crystal & symmetry & method & result \\
\hline
TiTa$_2$C$_2$ & Immm & r2SCAN & electronic density of states near the Fermi level (within about 0.4 eV) 0.442 states/eV per atom \\
A15 V$_3$Au & Pm$\bar{3}$n & LDA & electronic density of states near the Fermi level (within about 0.4 eV) 1.367 states/eV per atom \\
Hf$_2$CrIn & Cmmm & LDA & electronic density of states near the Fermi level (within about 0.4 eV) 0.749 states/eV per atom \\
CuAuIn$_4$ & P4/mmm & r2SCAN & electronic density of states near the Fermi level (within about 0.4 eV) 0.298 states/eV per atom; maximum zone-centre vibrational frequency of the computational cell 161.7 cm-1 \\